Computed values

A Hf atom (in C6H16HfN2; bonded to 2 N, and to 3 O of the surface) of the adsorbed product of the step O-H* + O-Hf(NEtMe)3* → (O)2Hf(NEtMe)2* + HNEtMe (earlier: Hf(NEtMe)4 binds at O-H and loses NEtMe as HNEtMe) on amorphous HfO2 with 6.7 OH per nm² (coverage 0.84 per nm²) was studied in r2SCAN+rVV10 (remark: one small patch, and a learned potential made the glass; the product may have lower forms), where its r(Hf-N) equals 2.05 Å, its minimum Hf–O bond distance to the substrate equals 1.98 Å, its d_max(Hf–O) to the surface equals 2.21 Å and its height h above the top non-H atom of the adsorbate-free slab equals -0.4 Å.